Computed values

rhombohedral LaCoO₃; PBEsol; electronic DOS in a window of about ±0.2 eV centered on the Fermi energy 0.488 states/eV per atom
WRu2Ni (P4/mmm); LDA; electronic DOS in a window of about ±0.2 eV centered on the Fermi energy 0.615 states/eV per atom; average band velocity magnitude at E_F 4.484 10⁵ m/s
tetragonal Ga1 La1 N1 Pd1 (P4/nmm); r2SCAN; electronic DOS in a window of about ±0.2 eV centered on the Fermi energy 0.309 states/eV per atom
Au2SnSb (R-3m), +1.5% biaxial strain in the (11-20) plane; HSE06; electronic DOS in a window of about ±0.2 eV centered on the Fermi energy 0.384 states/eV per atom; average band velocity magnitude at E_F 11.07 10⁵ m/s
tetragonal Ba1 Cu1 In1 Si2 (I4̄m2), on the lattice of BaCuAlSi2; LAK; electronic DOS in a window of about ±0.2 eV centered on the Fermi energy 0.169 states/eV per atom
tetragonal Ba1 Cu1 Sn1 (P4/nmm), on the lattice of CaCuSn; PBEsol (remark: doubtful); electronic DOS in a window of about ±0.2 eV centered on the Fermi energy 0.489 states/eV per atom
MnFe2Pt3 (P2/m), on the lattice of MnFe2Ni3; optB88-vdW (remark: doubtful); electronic DOS in a window of about ±0.2 eV centered on the Fermi energy 1.215 states/eV per atom; spin polarization around the Fermi energy 3.36 %; maximum atom-resolved spin moment 1.311 Bohr magnetons
BaGeO (R-3m); r2SCAN; electronic DOS in a window of about ±0.2 eV centered on the Fermi energy 0.413 states/eV per atom
Ta2ZrMoP4 (Pmm2), on the lattice of Ta2NbMoP4; PBEsol; electronic DOS in a window of about ±0.2 eV centered on the Fermi energy 0.247 states/eV per atom
cubic Al1 Mo1 (Pm3̄m); PBEsol; electronic DOS in a window of about ±0.2 eV centered on the Fermi energy 1.352 states/eV per atom; average band velocity magnitude at E_F 4.426 10⁵ m/s
orthorhombic Al2 C1 N1 Ti2 (Imm2); SG4; electronic DOS in a window of about ±0.2 eV centered on the Fermi energy 0.484 states/eV per atom
tetragonal Al2 Ru4 Ti1 W1 (P4/mmm); GAM; electronic DOS in a window of about ±0.2 eV centered on the Fermi energy 0.095 states/eV per atom